DFT results

α-cristobalite SiO2(101) with 4.9 single silanols per nm², reaction O-Si(SiCl3)Cl2* + Me2NNH2 → O-Si(SiCl3)Cl(NHNMe2)* + HCl (co-reactant's ligand exchange; following O-H* + Si2Cl6 → O-Si(SiCl3)Cl2* + HCl; the grafted Si is bonded to one O of the surface; SiCl3 = trichlorosilyl), 1.63 nm² cell by rev-vdW-DF2//r²SCAN+rVV10 (remark: not checked against measurements) -> reactant Ead (negative for exothermic adsorption) -0.92 eV, reaction energy after byproduct desorption, relative to the separated reactants -0.04 eV, ΔE_rxn (separated reactants → separated products, best site found) -0.15 eV, energy of the adsorbed products relative to the separated reactants, prior to desorption -0.45 eV, energy required to desorb the gaseous product 0.41 eV